DFT results

formula  space group  system  functional  remark  result
Cu6InSn  P-6m2  -  GAM  -  density of states within about 0.2 eV of the Fermi level 0.306 states/eV per atom
BaCu2Li  R3m  -  SevenNet-l3i5 (machine-learned potential)  -  bulk modulus 30 GPa
As3Ga3InN  Pm  +3% biaxial strain in the (010) plane, other dimensions held  TM  -  density of states within about 0.2 eV of the Fermi level 0.063 states/eV per atom
LaLuCu2O2Se2  P4mm  -2.4% uniaxial strain along [100], other dimensions held  PET-MAD-S 1.6 (machine-learned potential)  -  energy relative to the unstrained cell 4.906 meV/atom; uniaxial stress, positive in tension -4.046 GPa
InY4Zn  P4/mmm  on the lattice of Y4AuZn  HSE06  -  density of states within about 0.2 eV of the Fermi level 0.806 states/eV per atom
CdMg2Sn2Te5  R3m  on the lattice of Mg2CdZn2Te5  r²SCAN  without LO-TO splitting  highest zone-center phonon 332 cm-1
Cu2PtTi  Cmcm  -  HSE06  -  calculated band gap 0.0 eV
wurtzite ZnO  P63mc  +1.6% biaxial strain in the (10-10) plane, other dimensions held  r²SCAN  -  energy relative to the unstrained cell 5.988 meV/atom; mean in-plane stress, positive in tension 4.833 GPa
PbV2  I4/mmm  -  r2SCAN+SOC  -  density of states within about 0.2 eV of the Fermi level 0.647 states/eV per atom; mean Fermi velocity 2.844 10⁵ m/s
AuGe2La  R-3m  -  HSE06  -  bulk modulus 89 GPa
CoI6Na2Sn  R3  -  PBEsol  -  magnetic moment 0.2 μB/atom
Ga2LaSi2  P-3m1  -  r²SCAN  -  resistivity at 300 K 38 μΩ cm
Cu2Ga2O3S  Cm  on the lattice of Cu2In2SO3  r²SCAN  without LO-TO splitting  highest zone-center phonon 647 cm-1
GeSn  Imm2  -  GFN1-xTB (tight binding)  -  volume 28 Å³/atom
Mo3V2  R-3m  -  r²SCAN  -  resistivity at 300 K 7 μΩ cm
MoN4Ta2W  Pmm2  -  MACE-MPA-0 (machine-learned potential)  -  lowest optical phonon at the zone centre (negative if imaginary) 85.38 cm⁻¹